First-principles data

We ran r2SCAN on the copper antimonide Cu26Sb (Fm-3m) and found that its bulk modulus is 154 GPa.
When Sr2AgO2Br (R-3m) is calculated with r²SCAN+rVV10, the bulk modulus is 56 GPa.
When Si (Fd-3m) is measured, the bulk modulus is 98 GPa (cubic diamond, 298 K). We ran r2SCAN on c-silicon and found that its bulk modulus is 97 GPa.
When intermetallic Sc2Au2Sn (P4/mbm) is calculated with r2SCAN, the bulk modulus is 105 GPa.
When the scandium gold silicide ScAuSi (P-6m2) is calculated with r2SCAN, the bulk modulus is 125 GPa.